DFT results

r2SCAN+rVV10 predicts that Na2NbI6 in R-3 has a volume of 37 Å³/atom.
r2SCAN meta-GGA gives SrCaPdAu in Amm2 a bulk modulus of 48 GPa.
r2SCAN+rVV10 gives Li2NpBr6 in P-31m an electron mass (in the ab plane) of 15 m_e and an electron mass (along c) of 19 m_e.
r2SCAN+rVV10 shifted to the HSE06 gap predicts that Sr3P2S8 in R-3c has an onset of direct absorption at 1 per μm of 4.05 eV, a calculated onset above band gap of 0.15 eV, an onset of direct absorption at 10 per μm of 4.58 eV, a direct absorption at 589 nm of 0.00 per μm and an efficiency of an ideal solar cell 0.5 μm thick by direct absorption of 0.0 %.
r2SCAN meta-GGA gives Sr2CuAu in P21/m an elastic constant (C44) of 19.1 GPa, an elastic constant (C55) of 17.7 GPa, an elastic constant (C66) of 21.7 GPa, an elastic constant (C15) of 5.5 GPa, an elastic constant (C25) of 0.0 GPa and an elastic constant (C35) of -3.5 GPa.
HSE06 hybrid DFT predicts that CdPdO3 in R-3 has a calculated least direct gap of 2.64 eV and a calculated band gap with spin-orbit coupling of 2.47 eV.
r2SCAN+rVV10 gives C12H10Br2O6 in P21/c a mean Bader charge (C) of 0.53 e, a mean Bader charge (H) of 0.04 e, a mean Bader charge (O) of -1.16 e and a mean Bader charge (Br) of 0.05 e.
r2SCAN shifted to the HSE06 gap gives Ca3Ir(CN)3 in P63/m a refractive index at long wavelengths of 2.55, an electronic permittivity of 6.48, a refractive index at 589 nm of 2.93, a birefringence at long wavelengths of 0.602, a birefringence at 589 nm of 0.972 and an onset of direct absorption at 1 per μm of 2.30 eV.
r2SCAN meta-GGA predicts that Zr2Co2Ga in C2/c has a mean Bader basin volume (Zr) of 14.7 Å³, a mean Bader basin volume (Co) of 16.5 Å³ and a mean Bader basin volume (Ga) of 17.3 Å³.
r2SCAN+rVV10 gives C7H7NO4Se in P212121 an energy above hull of 258 meV/atom, a cohesive energy of 4.84 eV/atom and a density of 2.09 g/cm³.
r2SCAN meta-GGA predicts that ThZnGe2 in I4/mmm has a unscreened plasma energy of free electrons of 2.76 eV, a least unscreened plasma energy over polarisations of 1.49 eV, a lowest plasmon of 15.06 eV, a sunlight absorbed by an opaque piece of 45 %, a daylight through a 10 nm film of 18 % and a width of hyperbolic range of 0.00 eV.
r2SCAN+rVV10 predicts that Th2Al2Se in R-3m has a plasma frequency of 3.53 eV, a rms Fermi velocity of 5.48 ×10⁵ m/s, a resistivity times mean free path of 22.8 ×10⁻¹⁶ Ω m², a lowest plasma frequency of 2.98 eV, a highest plasma frequency of 3.77 eV and a resistivity times mean free path along best axis of 20.4 ×10⁻¹⁶ Ω m².
r2SCAN meta-GGA predicts that LaRhAl6 in P4/mmm has a states at the Fermi level of 0.28 per eV per atom.
r2SCAN meta-GGA gives Bi24B2O39 in P1 a volume of 16 Å³/atom.
r2SCAN+rVV10 shifted to the HSE06 gap gives SnSbF5 in Pbcm an onset of direct absorption at 1 per μm of 5.42 eV, a calculated onset above band gap of 0.15 eV, an onset of direct absorption at 10 per μm of 5.61 eV, a direct absorption at 589 nm of 0.00 per μm and an efficiency of an ideal solar cell 0.5 μm thick by direct absorption of 0.0 %.
r2SCAN meta-GGA gives Sc3Ag2Zn3 in P-62m a field gradient Vzz (Zn) of 4.65 ×10²¹ V/m², a field gradient's asymmetry (Zn) of 0.81, a quadrupole coupling size (Zn) of 13.7 MHz and a highest NQR line (Zn) of 3.74 MHz.